Calculated properties

Within PBEsol (partly with r²SCAN force constants) + T-matrix and Boltzmann transport, $\mathrm{Ru_{Si}}$ in 3C-carborundum (charge q = 0, n$_{def}$ = 1×10²⁰ cm⁻³) (remark: the same calculation in r2SCAN missed its lab check; may not be converged in the phonon mesh; from a small supercell, whose images affect the defect strongly) is found to have a lattice thermal conductivity reduction at 300 K of 58 % and an increase in inverse thermal conductivity at 300 K of 2.9 m K/kW.

Within PBEsol (partly with r²SCAN force constants) + T-matrix and Boltzmann transport, Au on C's site in C (Fd-3m) (charge -1, 2 unpaired electrons, no free-carrier scattering, 1e20 defects/cm³) (remark: the same calculation in r2SCAN missed its lab check on dopants that give free carriers; leaves out scattering by the defect's spin or reorientation; rough, as its spin state depends on the k-points) is found to have a lattice thermal conductivity reduction at 300 K of 88 % and an increase in inverse thermal conductivity at 300 K of 3.2 m K/kW.

S on Ge's site in diamond-cubic Ge (Fd-3m) (charge +1, 1 unpaired electron, no free-carrier scattering, 1e20 defects/cm³) was studied in HSE06 (partly with r²SCAN force constants) + T-matrix and Boltzmann transport (remark: the same calculation in r2SCAN missed its lab check on dopants that give free carriers; leaves out scattering by the defect's spin or reorientation; from a small supercell, whose images affect the defect strongly), where its lattice thermal conductivity reduction at 300 K equals 50 % and its increase in inverse thermal conductivity at 300 K equals 15 m K/kW.

Within r²SCAN + T-matrix and Boltzmann transport, K on In's site in bixbyite In2O3 (Ia-3) (S6-symmetric In site, charge -2, no free-carrier scattering, 1e20 defects/cm³) (remark: this method missed its lab check on dopants that give free carriers; the defect's scattering is probably a little low; rough, as an atom is too loosely held to be harmonic) is found to have a lattice thermal conductivity reduction at 300 K of 13 % and an increase in inverse thermal conductivity at 300 K of 11 m K/kW.

$\mathrm{C_{N}}$ in β-trisilicon tetranitride (site: N 2c (3-fold axis), charge state: -1, 1E20 defects/cc, w/o free-carrier scattering, directional avg.) was studied in PBEsol (partly with r²SCAN force constants) + T-matrix and Boltzmann transport (remark: the same calculation in r2SCAN missed its lab check on dopants that give free carriers; the defect's scattering is probably a little low; the change in the bonds probably reaches beyond the atoms calculated; this method makes the pure crystal's conductivity far too high; a defect's relative effect may be much too large), where its lattice thermal conductivity reduction at 300 K equals 13 %.

Within PBEsol (partly with r²SCAN force constants) + T-matrix and Boltzmann transport, $\mathrm{B_{Mg}}$ in magnesium monoxide (MgO) (uncharged, unpaired electrons: 1, B shifted off its ideal site, 1E20 defects per cm³) (remark: the same calculation in r2SCAN missed its lab check; leaves out scattering by the defect's spin or reorientation) is found to have a lattice thermal conductivity reduction at 300 K of 27 % and an increase in inverse thermal conductivity at 300 K of 6.8 m K/kW.

Within PBEsol (partly with r²SCAN force constants) + T-matrix and Boltzmann transport, $\mathrm{Si_{Al}}$ in aluminium nitride (AlN) (direction-averaged, q = +1, n$_{def}$ = 1e20 cm⁻³, carrier-phonon scattering not included) (remark: the same calculation in r2SCAN missed its lab check on dopants that give free carriers; the defect's scattering is probably a little low) is found to have a lattice thermal conductivity reduction at 300 K of 11 % and an increase in inverse thermal conductivity at 300 K of 0.41 m K/kW.

$\mathrm{Na_{B}}$ in c-boron nitride (q = +1, S = 3/2, without phonon–carrier scattering, n$_{def}$ = 1×10²⁰ cm⁻³) was studied in r²SCAN + T-matrix and Boltzmann transport (remark: this method missed its lab check on dopants that give free carriers; the defect's scattering is probably a little low; leaves out scattering by the defect's spin or reorientation), where its lattice thermal conductivity reduction at 300 K equals 59 % and its increase in inverse thermal conductivity at 300 K equals 1.8 m K/kW.

$\mathrm{Co_{In}}$ in IGZO (ZnInGaO$_4$) (R3m) (ordered structural model, uncharged defects at 1 × 10²⁶ m⁻³, orientation-averaged) was studied in r²SCAN + T-matrix and Boltzmann transport (remark: this method missed its lab check; the real, disordered material conducts heat much less well; probably a little high, from the phonon mesh), where its lattice thermal conductivity reduction at 300 K equals 7.0 % and its increase in inverse thermal conductivity at 300 K equals 3.0 m K/kW.

$\mathrm{As_{Ga}}$ in alpha-gallium sesquioxide (neutral defects, 1 × 10²⁰ cm⁻³, directionally averaged) was studied in HSE06 (partly with r²SCAN force constants) + T-matrix and Boltzmann transport (remark: the same calculation in r2SCAN missed its lab check; may not be converged in the phonon mesh), where its lattice thermal conductivity reduction at 300 K equals 16 % and its increase in inverse thermal conductivity at 300 K equals 13 m K/kW.

Within r²SCAN + T-matrix and Boltzmann transport, the O vacancy in rutile tin(IV) oxide (neutral defects, 1 × 10²⁰ cm⁻³, directionally averaged) (remark: this method missed its lab check; a lower structure may have been missed; this charge state may not be the stable one) is found to have a lattice thermal conductivity reduction at 300 K of 40 % and an increase in inverse thermal conductivity at 300 K of 14 m K/kW.

$\mathrm{Ti_{In}}$ in indium monoarsenide (InAs) (1×10²⁰ cm⁻³ of defects in the +1 charge state, neglecting phonon-carrier scattering) was studied in PBEsol (partly with r²SCAN force constants) + T-matrix and Boltzmann transport (remark: the same calculation in r2SCAN missed its lab check on dopants that give free carriers; the defect's scattering is probably a little low; the host's gap nearly or wholly closes in this functional), where its lattice thermal conductivity reduction at 300 K equals 39 % and its increase in inverse thermal conductivity at 300 K equals 31 m K/kW.

Ca on Ge's site in zinc-blende GeSi (F-43m) (ordered model, charge -2, Ca relaxed off the site, no free-carrier scattering, 1e20 defects/cm³) was studied in r²SCAN + T-matrix and Boltzmann transport (remark: this method missed its lab check on dopants that give free carriers; the real, disordered material conducts heat much less well; rough, as an atom is too loosely held to be harmonic), where its lattice thermal conductivity reduction at 300 K equals 78 % and its increase in inverse thermal conductivity at 300 K equals 27 m K/kW.

$\mathrm{Mo_{Al}}$ in aluminium arsenide (AlAs) (q = +1, S = 2/2, without phonon–carrier scattering, n$_{def}$ = 1×10²⁰ cm⁻³) was studied in r²SCAN + T-matrix and Boltzmann transport (remark: this method missed its lab check on dopants that give free carriers; the defect's scattering is probably a little low; leaves out scattering by the defect's spin or reorientation), where its lattice thermal conductivity reduction at 300 K equals 59 % and its increase in inverse thermal conductivity at 300 K equals 15 m K/kW.

$\mathrm{Ni_{Ga}}$ in gallium mononitride (GaN) (charge q = 0, 2S = 3, n$_{def}$ = 1×10²⁰ cm⁻³, direction-averaged) was studied in HSE06 (partly with r²SCAN force constants) + T-matrix and Boltzmann transport (remark: the same calculation in r2SCAN missed its lab check; leaves out scattering by the defect's spin or reorientation), where its lattice thermal conductivity reduction at 300 K equals 6.6 % and its increase in inverse thermal conductivity at 300 K equals 0.30 m K/kW.